HSE06 predicts that polar orthorhombic (Pca21) HfO<sub>2</sub> with La on 3.12% of the cation sites and Nb on 3.12% of the cation sites (zero stress, single Hf<sub>30</sub>LaNbO<sub>64</sub> SQS, single domain, axis 1 ∥ long axis, axis 3 ∥ P (fluorite reference)) (remark: not checked against measurements) has a C<sub>44</sub> of 96 GPa, a C<sub>55</sub> of 85 GPa and a C<sub>66</sub> of 128 GPa.
r2SCAN predicts that the (111) ISF in fcc Cu<sub>0.833</sub>Ni<sub>0.167</sub> solid solution with random site occupancy (in the absence of segregation) (remark: this method missed its lab check) has a planar fault energy of 72.0 mJ/m².
CCSD(T)//ωB97X-D3(BJ) predicts that the OH⁺ + CrO<sub>2</sub>(OH) + 2e⁻ fragmentation channel of gas-phase CrO<sub>2</sub>(OH)<sub>2</sub> under electron impact (remark: not checked against measurements; some of this molecule's thresholds have a large triples correction; spin-contaminated) has a thermochemical threshold at 0 K of 16.75 eV.
PBEsol gives a 3-atom Pt cluster on Ir(111) (unreacted with the surface) (remark: the same calculation in r2SCAN+rVV10 missed its lab check) an energy of the heaped or upright form less the flat-lying form of 1.61 eV.
r2SCAN+rVV10 gives a C atom (bonded to 2 H, O and C) of gaseous ethanol (EtOH) (molecule in vacuo) a C–H bond length of 1.10 Å, a C–O bond length of 1.43 Å and a bond distance R(C–C) of 1.51 Å.
HSE06 predicts that an N dangling bond (backed by three Ga) with added H near the interface of Al2SiO5 on GaN(0001) (1.2 Å deep in GaN, interface 2, N-face (000-1) GaN/Al<sub>2</sub>SiO<sub>5</sub>) (remark: one site in one model; a lower structure may be missing; not checked against measurements) has a detachment energy of hydrogen as a free atom, with the charge state staying at 0 of 4.86 eV, a binding energy with respect to free atomic hydrogen (positive if favorable) for a Fermi level at the GaN valence band edge of 4.86 eV, a hydrogen binding energy referenced to the isolated atom (Fermi energy at the center of the GaN bandgap, positive if favorable) of 4.63 eV and a binding energy with respect to free atomic hydrogen for a Fermi level at the GaN conduction-band edge (positive means favourable) of 3.03 eV.
RPBE//r2SCAN+rVV10 gives the reaction AlCl3(g) + NH2* → NH(AlCl2)* + HCl(g) (exchange with a surface group; the two bonds swap partners) at a surface Ga atom on otherwise clean GaN(10-10) (a neighbouring N bears H, 1.32 nm² cell) (remark: not checked against measurements) a binding energy before reaction (negative if bound) of -1.94 eV and a reaction energy ΔE, separated reactants → separated products of -0.54 eV.
PBEsol gives wurtzite GaN co-doped with Mg (8.33% of cation sites) and Ta (4.17% of cation sites) (zero external stress, random alloy modelled by one Ga<sub>42</sub>Mg<sub>4</sub>Ta<sub>2</sub>N<sub>48</sub> SQS) (remark: the same calculation in r2SCAN+rVV10 missed its lab check) an electronic dielectric constant in the basal plane of 5.92 and a high-frequency dielectric constant parallel to the c axis of 6.14.
LAK ΔSCF on r2SCAN geometries gives an O atom (neighbours Ga at 1.89 Å (which has 4 O), Ga at 1.92 Å (4 O), In at 2.25 Å (5 O), In at 2.53 Å (5 O); 2.51 Å from the defect) at an O vacancy (charge +2; the missing O was bonded to 1 In and 3 Ga; nearest metals In at 2.0 Å, Ga at 2.2 Å, Ga at 2.4 Å, Ga at 2.8 Å and Ga at 3.3 Å) in a-In-Ga-O (cation ratio In:Ga = 1:5) (remark: not checked against measurements; a learned potential made the glass; includes a lasting rearrangement of the glass; without the cell's charged background, about 0.2 eV higher per unit of positive charge) an O 1s core-level shift (CLS) from the mean O binding energy in the pristine film of 0.70 eV.
r2SCAN+rVV10 predicts that NaCl-type Al<sub>0.67</sub>Sc<sub>0.33</sub>N with Ge on 12.5% of cation sites, compensated by 4.17% cation-site vacancies (zero external stress, random alloy modelled by one Al<sub>24</sub>Sc<sub>16</sub>Ge<sub>6</sub>N<sub>48</sub> SQS) (remark: this method missed its lab check) has an energy relative to the wurtzite-type (B4) structure of 127.0 meV per formula unit.
transition-state theory on HSE06-D3(BJ)//r2SCAN+rVV10 gives the reaction O-H* + SiH4 → O-SiH3* + H2 (first ligand exchange) on α-cristobalite SiO<sub>2</sub>(101) with 4.9 single Si-OH groups per nm² (lateral cell area of 1.63 nm²) (remark: r2SCAN+rVV10 missed its lab check on barriers) a log₁₀ of the rate of crossing the barrier from the gas, per free site, in s⁻¹, at p = 1 Torr and T = 100 °C of -15.5, a log₁₀ of the rate of crossing the barrier from the gas, per free site, in s⁻¹, at p = 1 Torr and T = 200 °C of -11.7, a log₁₀ of the rate of crossing the barrier from the gas, per free site, in s⁻¹, at p = 1 Torr and T = 300 °C of -9.3, a log₁₀ of the rate of crossing the barrier from the gas, per free site, in s⁻¹, at p = 1 Torr and T = 400 °C of -7.5, a log10 k (s⁻¹) for barrier crossing from the adsorbed state, 100 °C of -9.6 and a log10 k (s⁻¹) for barrier crossing from the adsorbed state, 200 °C of -5.3.
r2SCAN+rVV10 gives an O dangling bond (backed by three Hf) near the interface of amorphous HfO2 on monolayer MoS2 (1.5 Å into the amorphous HfO2 from interface 2) (remark: one site in one model; a metastable level in HSE06; the same calculation in HSE06 missed its lab check) a CTL (0/-1) referenced to the VBM of single-layer MoS<sub>2</sub> of 0.11 eV.